ωB97M-V/SMD//B3LYP-D4 run on Ge-O bond-breaking step in wet etching of GeO₂ (modeled by the Ge(OH)₃-OGe(OH)₃ cluster) by liquid water, 1 further explicit water, in pure water, associative path (remark: this method missed its lab check) finished: electronic energy ΔE of the prereaction complex referenced to the free reactants = -49.4 kJ/mol, electronic energy of the Ge–O bond-forming first transition state with respect to the separated reactants = -27.8 kJ/mol, relative electronic energy of the adduct intermediate (separated reactants set to zero) = -30.4 kJ/mol, electronic energy of TS2 (Ge–O bond cleavage and 2 H transfers) relative to separated reactants = 21.8 kJ/mol, electronic energy of the exit-channel complex relative to the separated-reactant asymptote = -35.0 kJ/mol
ωB97M-V/SMD//B3LYP-D4 run on H₃PO₄-assisted hydrolysis of the Si–Ge bond in the SiGe cluster model SiH₂(OH)-GeH₃ in aqueous solution, 3 further explicit waters, etchant at 1 mol/L, direct path with no adduct (remark: this method missed its lab check) finished: electronic energy ΔE of the prereaction complex referenced to the free reactants = -38.2 kJ/mol, electronic energy of the first transition state relative to the separated reactants (Si-O forms, Si-Ge breaks and 2 H transfers) = 43.7 kJ/mol, electronic energy of intermediate IM (target bond cleaved, entering group bonded to the central atom) measured from the separated-reactant limit = 12.0 kJ/mol, electronic energy of the second saddle point (H transfer) relative to the separated-reactant asymptote = 18.5 kJ/mol, electronic energy of the exit-channel complex relative to the separated-reactant asymptote = -116.4 kJ/mol